formula, space group, system, functional, electronic density of states near the Fermi level (within about 0.2 eV) [states/eV per atom], strain energy [meV per atom], uniaxial stress (tension positive) [GPa]
tantalum chromium vanadium nitride TaCr₃VN₅, "Cm, No. 8", +1.2% uniaxial strain along [010], GGA-PBEsol, 0.703, 2.156, 6.796